## 3C-SiC [F-43m], Ru migration by the interstitial mechanism, path: the lowest for long-range travel, charge +2
HSE results
remark: a rival form or path lies close; not checked against measurements
lowest principal value of the migration dipole tensor, P<sub>saddle</sub> − ⟨P<sub>ground</sub>⟩ with the ground state averaged over its orientations (positive when it dilates the lattice): -3.6 eV
second-largest eigenvalue of the migration dipole tensor P<sub>sad</sub> − ⟨P<sub>gs</sub>⟩, ground state averaged over its orientations, positive sign for dilation: 3.7 eV
highest principal value of the activation elastic dipole tensor (saddle point minus orientation-averaged ground state, positive for expansion): 12.4 eV

## ferroelectric orthorhombic HfO<sub>2</sub>, H interstitial migration, path: the lowest for long-range travel along one line, charge +1
HSE results
remark: a rival form or path lies close; not checked against measurements
lowest principal value of the migration dipole tensor, P<sub>saddle</sub> − ⟨P<sub>ground</sub>⟩ with the ground state averaged over its orientations (positive when it dilates the lattice): -1.9 eV
second-largest eigenvalue of the migration dipole tensor P<sub>sad</sub> − ⟨P<sub>gs</sub>⟩, ground state averaged over its orientations, positive sign for dilation: -1.7 eV
highest principal value of the activation elastic dipole tensor (saddle point minus orientation-averaged ground state, positive for expansion): 5.3 eV